Simulation summary

compound & case & method & remark & result \\
\hline
substrate-free ZrO₂ film 4 cation layers thick, cut parallel to the (001) plane of the monoclinic P21/c crystal & with 2 H2O taken up on each face per 27 Å² cell & r2SCAN+rVV10 & this method missed its lab check & surface energy γ (mean of both faces, relative to the crystal and free H2O at 0 K) -0.05 J m-2; energy of adsorption on the initially bare film, per H₂O (negative when energetically favoured) -1.547 eV \\
dicobalt hexacarbonyl tert-butylacetylene adsorbed on TiN(111), with a full layer of O in the places of the next N & coverage 0.68 per nm², intact & rev-vdW-DF2 & not checked against measurements; an idealized termination & adsorption energy (negative if bound) -0.68 eV \\